Calculated properties

When the reaction Zr* + 4 F* + 2 N2H4(g) → ZrF4(N2H4)2(g) at the added Zr atom (originally bonded to 6 F) on β-ZrF4(100) with one extra ZrF4 unit (surface area of 1.54 nm² per cell) is calculated with HSE06-D3(BJ)//r²SCAN+rVV10 (remark: not checked against measurements), the overall reaction energy, normalized per atom removed is -0.42 eV.
We ran HSE06-D3(BJ)//r²SCAN+rVV10 on the reaction Hf* + 4 F* + 4 CH3OH(g) → Hf vacancy + Hf(OCH3)4(g) + 4 HF(g) at a top Hf atom (originally bonded to 6 F) on HfF4(-111) (surface area of 1.78 nm² per cell) (remark: r2SCAN+rVV10 missed its lab check on which materials etch) and found that its overall reaction energy, normalized per atom removed is 4.50 eV.
When the etch reaction GaF3(s) + 3 NH3(g) → Ga(NH2)3(g) + 3 HF(g) of solid GaF3 (R-3c) is calculated with RPBE//r²SCAN+rVV10 (remark: only r2SCAN+rVV10 has a lab check's verdict), the overall reaction energy, normalized per atom removed is 2.64 eV.
When the reaction Zn* + 2 Cl* + H2O(g) → Zn vacancy + ZnCl(OH)(g) + HCl(g) at a top Zn atom (originally bonded to 4 Cl) on (100) surface of δ-ZnCl2 (surface area of 1.82 nm² per cell) is calculated with RPBE//r²SCAN+rVV10 (remark: r2SCAN+rVV10 missed its lab check on which materials etch), the overall reaction energy, normalized per atom removed is 2.09 eV.
When the etch reaction CrF3(s) + 3 CH4(g) → Cr(CH3)3(g) + 3 HF(g) of solid CrF3 (R-3c) is calculated with r²SCAN+rVV10, the overall reaction energy, normalized per atom removed is 8.76 eV.
When the etch reaction PbF2(s) + 2 C2H6(g) → Pb(C2H5)2(g) + 2 HF(g) of solid PbF2 (Fm-3m) is calculated with r²SCAN+rVV10, the overall reaction energy, normalized per atom removed is 5.78 eV.
When the reaction Hf* + 4 F* + C2H6(g) → Hf vacancy + HfF3(C2H5)(g) + HF(g) at a top Hf atom (originally bonded to 6 F) on HfOF2 in the amorphous phase (surface area of 1.39 nm² per cell) is calculated with r²SCAN+rVV10 (remark: this method missed its lab check on which materials etch; one site of one small amorphous model), the overall reaction energy, normalized per atom removed is 5.30 eV.
When the reaction Zn* + 2 F* + PMe3(g) → ZnF2(PMe3)(g) at the added Zn atom (originally bonded to 5 F) on ZnF2(110) with one added ZnF2 unit (1.65 nm² cell) is calculated with HSE06-D3(BJ)//r²SCAN+rVV10 (remark: not checked against measurements), the overall reaction energy, normalized per atom removed is 1.09 eV.
We ran r²SCAN+rVV10 on the etch reaction LaF3(s) + 2 H2O(g) → LaF(OH)2(g) + 2 HF(g) of solid LaF3 (P-3c1) and found that its overall reaction energy, normalized per atom removed is 6.02 eV.
We ran r²SCAN+rVV10 on the etch reaction Fe(s) + 2 HCl(g) + CO(g) → FeCl2(CO)(g) + H2(g) of bulk Fe (Im-3m) (remark: not checked against measurements) and found that its overall reaction energy, normalized per atom removed is -0.36 eV.
When the reaction Sc* + 3 F* + pyridine(g) → Sc vacancy + ScF3(py)(g) (py = pyridine) at a top Sc atom (originally bonded to 6 F) on ScF3(100) surface at a six-coordinate site (surface area of 1.62 nm² per cell) is calculated with rev-vdW-DF2//r²SCAN+rVV10 (remark: not checked against measurements; includes a rearrangement of the surface; the vacancy's form may be peculiar to r2SCAN+rVV10), the overall reaction energy, normalized per atom removed is 2.81 eV.
We ran ωB97M-V//r²SCAN+rVV10 on the reaction Al* + 3 F* + 3 Sn(acac)2(g) → Al vacancy + Al(acac)3(g) + 3 SnF(acac)(g) at a top Al atom (originally bonded to 6 F) on α-AlF3(01-12) at its sixfold-coordinated site (surface area of 1.92 nm² per cell) (remark: r2SCAN+rVV10 missed its lab check on which materials etch) and found that its overall reaction energy, normalized per atom removed is 3.74 eV.
When the etch reaction 1/2 Y2O3(s) + 3 HCl(g) + CH3CN(g) → YCl3(CH3CN)(g) + 1.5 H2O(g) of solid Y2O3 (Ia-3) is calculated with ωB97M-V//r²SCAN+rVV10 (remark: only r2SCAN+rVV10 has a lab check's verdict), the overall reaction energy, normalized per atom removed is -0.04 eV.
We ran RPBE//r²SCAN+rVV10 on the reaction W* + CO(g) → W(CO)(g) at the added W atom (originally bonded to 4 W) on W(110) slab with an adatom (surface area of 1.77 nm² per cell) (remark: not checked against measurements) and found that its overall reaction energy, normalized per atom removed is 5.34 eV.
When the reaction Sn* + 4 F* + 2 SiH4(g) → Sn vacancy + SnH2F2(g) + 2 SiH3F(g) at a top Sn atom (originally bonded to 6 F) on SnF4(001) (surface area of 1.65 nm² per cell) is calculated with HSE06-D3(BJ)//r²SCAN+rVV10 (remark: r2SCAN+rVV10 missed its lab check on which materials etch), the overall reaction energy, normalized per atom removed is 2.22 eV.
When the reaction Al* + 3 iPrOH(g) → Al vacancy holding 3 H + Al(OiPr)3(g) at a top Al atom (originally bonded to 3 O) on pristine α-Al2O3(0001) (surface area of 1.37 nm² per cell) is calculated with ωB97M-V//r²SCAN+rVV10 (remark: r2SCAN+rVV10 missed its lab check on which materials etch), the overall reaction energy, normalized per atom removed is -0.45 eV.